We ran PET-OMAD-S (machine-learned potential) on monoclinic W2TaSi3 in Cm (remark: without LO-TO splitting) and found that its highest optical phonon frequency at Γ is 457 cm⁻¹.